{"formula": "vanadium platinum silicide (VPtSi)", "sg": "F-43m, #216", "xc": "LDA", "DOS within ~0.2 eV of EF [states/eV per atom]": 0.866, "average vF [10⁵ m/s]": 1.741, "spin polarization P close to the Fermi level [%]": 84.61, "largest on-site spin moment [μ_B]": 0.879}
{"formula": "scandium tungsten arsenide (ScWAs2)", "sg": "P-6m2, #187", "case": "at p = 7.5 GPa", "xc": "LAK", "DOS within ~0.2 eV of EF [states/eV per atom]": 0.596}
{"formula": "SnPb3", "sg": "P-4m2", "case": "on the lattice of GePb3", "xc": "LDA", "DOS within ~0.2 eV of EF [states/eV per atom]": 0.224}
{"formula": "intermetallic BaAg3Ga4", "sg": "P4/mmm, #123", "case": "at the lattice parameters of BaCu3Ga4", "xc": "LDA", "DOS within ~0.2 eV of EF [states/eV per atom]": 0.409}
{"formula": "CdCuF2H2", "sg": "Cmmm, #65", "xc": "PBEsol", "DOS within ~0.2 eV of EF [states/eV per atom]": 0.242}
{"formula": "lithium cobalt manganese oxide (Li2CoMnO4)", "sg": "I-4m2, #119", "xc": "PW91", "DOS within ~0.2 eV of EF [states/eV per atom]": 0.348, "spin polarization P close to the Fermi level [%]": -19.71, "largest on-site spin moment [μ_B]": 3.301}
{"formula": "intermetallic Pt2Al3", "sg": "P-3m1, #164", "case": "at p = 8 GPa", "xc": "PBE", "DOS within ~0.2 eV of EF [states/eV per atom]": 0.170, "direction-averaged Drude plasma frequency [eV]": 5.515, "ħω_p,ab [eV]": 6.023, "ħω_p,c [eV]": 4.322, "orientationally averaged ρλ figure of merit [10⁻¹⁶ Ω m²]": 16.71, "basal-plane ρλ [10⁻¹⁶ Ω m²]": 14.01}
{"formula": "C3Ge2Pb5", "sg": "P3m1, #156", "case": "at p = 4.5 GPa", "xc": "r2SCAN", "DOS within ~0.2 eV of EF [states/eV per atom]": 0.216}
{"formula": "hafnium aluminum carbide (HfAlC2)", "sg": "R-3m, #166", "case": "-1% isotropic strain within the (0001) plane", "xc": "PBE", "DOS within ~0.2 eV of EF [states/eV per atom]": 0.534, "average vF [10⁵ m/s]": 4.582, "strain energy Es [meV per atom]": 3.031, "average of the two in-plane principal stresses (tension taken as positive) [GPa]": -4.199}
{"formula": "niobium germanide (Nb2Ge)", "sg": "P-3m1, #164", "xc": "LDA", "DOS within ~0.2 eV of EF [states/eV per atom]": 0.570, "average vF [10⁵ m/s]": 5.145}
{"formula": "cadmium arsenide (CdAs)", "sg": "F-43m, #216", "xc": "LAK", "DOS within ~0.2 eV of EF [states/eV per atom]": 0.857, "average vF [10⁵ m/s]": 5.426}
{"formula": "CrMoN2", "sg": "P-3m1", "case": "at 8 GPa", "xc": "r2SCAN", "remark": "doubtful", "DOS within ~0.2 eV of EF [states/eV per atom]": 0.619, "average vF [10⁵ m/s]": 4.709}
{"formula": "copper gallium sulfide (CuGaS2)", "sg": "R-3m, #166", "case": "+1.5% isotropic strain within the (0001) plane", "xc": "r2SCAN", "DOS within ~0.2 eV of EF [states/eV per atom]": 0.286, "average vF [10⁵ m/s]": 3.879, "strain energy Es [meV per atom]": 4.217, "average of the two in-plane principal stresses (tension taken as positive) [GPa]": 2.922}
{"formula": "Hf3VCN3", "sg": "Amm2", "case": "on the lattice of Ti3VCN3", "xc": "SCAN", "DOS within ~0.2 eV of EF [states/eV per atom]": 0.325}
{"formula": "intermetallic TiW", "sg": "Pm-3m, #221", "case": "-0.5% isotropic strain within the (001) plane", "xc": "revPBE", "DOS within ~0.2 eV of EF [states/eV per atom]": 1.612, "average vF [10⁵ m/s]": 4.587}
{"formula": "B2CSiZn", "sg": "Pmn2_1, #31", "case": "uniaxially strained by +2.4% along [100]", "xc": "PBE", "DOS within ~0.2 eV of EF [states/eV per atom]": 0.109}
{"formula": "intermetallic AlCu", "sg": "P-6m2, #187", "xc": "r2SCAN", "DOS within ~0.2 eV of EF [states/eV per atom]": 0.214, "average vF [10⁵ m/s]": 8.692}
{"formula": "ordered CdS0.25Te0.75", "sg": "Pm, #6", "xc": "PBE", "remark": "doubtful", "DOS within ~0.2 eV of EF [states/eV per atom]": 0.021}
{"formula": "NiAs-type NiTe", "sg": "P63/mmc", "xc": "LDA", "DOS within ~0.2 eV of EF [states/eV per atom]": 0.595}
{"formula": "C15 MgZn2", "sg": "Fd-3m, #227", "xc": "r2SCAN", "DOS within ~0.2 eV of EF [states/eV per atom]": 0.207}
{"formula": "tungsten zirconium selenide (WZrSe4)", "sg": "P3m1, #156", "case": "at the lattice parameters of WPtSe4", "xc": "vdW-DF-C09", "DOS within ~0.2 eV of EF [states/eV per atom]": 0.343}
{"formula": "Mn3Fe3Ge2", "sg": "R-3m", "xc": "r2SCAN+rVV10", "DOS within ~0.2 eV of EF [states/eV per atom]": 0.629, "spin polarization P close to the Fermi level [%]": -11.20, "largest on-site spin moment [μ_B]": 3.004}
{"formula": "niobium oxide (NbO2)", "case": "nanosheet, uniaxial strain εxx = -0.8%, x ∥ shortest lattice vector", "xc": "PBEsol", "remark": "doubtful: the cells may differ in a second way, such as a distortion that only some of them made, so their differences needn't come from the stated change", "DOS within ~0.2 eV of EF [states/eV per atom]": 0.528, "strain energy Es [meV per atom]": -3.612, "uniaxial stress (tension positive) [N/m]": 0.093}
{"formula": "ReS3TaTe", "sg": "P3m1, #156", "xc": "PBEsol", "DOS within ~0.2 eV of EF [states/eV per atom]": 0.949}
{"formula": "palladium cobalt silicide (PdCo3Si4)", "sg": "R3, #146", "xc": "PBE", "DOS within ~0.2 eV of EF [states/eV per atom]": 0.434, "Hill-averaged shear modulus GH [GPa]": 83.04, "E_VRH [GPa]": 218.7, "elastic constant C11 [GPa]": 312.0, "elastic constant C12 [GPa]": 138.4, "elastic constant C13 [GPa]": 141.0}
{"formula": "B27 SiTi", "case": "+3% strain along [001], no Poisson relaxation", "xc": "PBE", "DOS within ~0.2 eV of EF [states/eV per atom]": 0.349, "strain energy Es [meV per atom]": 12.05, "uniaxial stress (tension positive) [GPa]": 8.213}
{"formula": "fluorite-type H2La", "case": "uniaxially strained by +1.5% along [001]", "xc": "PBE", "DOS within ~0.2 eV of EF [states/eV per atom]": 0.316, "average vF [10⁵ m/s]": 5.148, "strain energy Es [meV per atom]": 0.557, "uniaxial stress (tension positive) [GPa]": 0.790}
{"formula": "PtCuAl2", "sg": "P21", "case": "+3.6% shear strain between [100] and [010]", "xc": "r2SCAN", "DOS within ~0.2 eV of EF [states/eV per atom]": 0.237}
{"formula": "hcp Pd", "sg": "P6_3/mmc, #194", "case": "-1% isotropic strain within the (10-10) plane", "xc": "r2SCAN", "DOS within ~0.2 eV of EF [states/eV per atom]": 2.247, "strain energy Es [meV per atom]": 1.677, "average of the two in-plane principal stresses (tension taken as positive) [GPa]": -1.670}
{"formula": "B2 CuY", "case": "at p = 3 GPa", "xc": "PBEsol", "DOS within ~0.2 eV of EF [states/eV per atom]": 0.572, "average vF [10⁵ m/s]": 5.939, "direction-averaged Drude plasma frequency [eV]": 5.351, "orientationally averaged ρλ figure of merit [10⁻¹⁶ Ω m²]": 10.82}
{"formula": "orthorhombic SnTi3", "case": "uniaxially strained by +1% along [010]", "xc": "PBEsol", "DOS within ~0.2 eV of EF [states/eV per atom]": 0.921, "strain energy Es [meV per atom]": 0.443, "uniaxial stress (tension positive) [GPa]": 1.400}
{"formula": "rutile WO2", "sg": "P42/mnm", "xc": "PBE", "DOS within ~0.2 eV of EF [states/eV per atom]": 0.283}